Simulation summary

MN12-L predicts that AsOScZn (space group P4/nmm) has a hole effective mass m_h* harmonically averaged over directions of 0.394 m₀.